## Ba6Ir2In (space group Immm)
DFT (r2SCAN) results
formation enthalpy: -0.25 eV atom⁻¹

## Rb2LiPbCl5 (space group Cmc2_1, No. 36)
r²SCAN+rVV10 results
formation enthalpy: -1.97 eV atom⁻¹

## La4Cu2O (space group I4/mmm, No. 139)
DFT (r2SCAN) results
formation enthalpy: -0.93 eV atom⁻¹

## Rb3BaBi(P2O7)2 (space group P21)
DFT (r2SCAN) results
formation enthalpy: -2.49 eV atom⁻¹

## CsNaTlCl6 (space group Cm, No. 8)
r²SCAN+rVV10 results
formation enthalpy: -1.40 eV atom⁻¹

## C13H12N2O2 (space group Cc, No. 9)
r²SCAN+rVV10 results
formation enthalpy: -0.15 eV atom⁻¹

## CsCuBeS2 (space group Cmme, No. 67)
DFT (r2SCAN) results
formation enthalpy: -1.02 eV atom⁻¹

## Y4RuSe2 (space group Cmcm, No. 63)
r²SCAN+rVV10 results
formation enthalpy: -1.24 eV atom⁻¹